Compound; Case; Theory; Remark; Infrared intensity (per cell, field normal to the surface) [km/mol]
amorphous SiO2 with 4.1 OH/nm²; "band of the Si-O stretch of O bonded to C and Si (mixed with the symmetric Si-O stretch of O bonded to two Si; O-C stretch of CH3 bonded to O; 2 modes per cell) at the reacting site after the step O-H* + Si(nPr)(OMe)3 → O-Si(OMe)3* + C3H8, 1.5 nm² cell"; r2SCAN+rVV10; "not checked against measurements; one small patch, and a learned potential made the glass; the product may have lower forms"; 18